First-principles data

tetragonal CsAuI3 perovskite | r2SCAN+rVV10 | magnetic moment per atom: 0.00 μB per atom
alpha-Gd2S3 | GGA-PBE | magnetic moment per atom: 0.00 μB per atom
Eu1 Li2 O2 (#164) | r²SCAN (remark: the magnetic order is undecided) | magnetic moment per atom: 1.40 μB per atom
Bi1 K1 Pt3 S2 (#166) | r2SCAN+rVV10 (remark: the magnetic order is undecided) | magnetic moment per atom: 0.00 μB per atom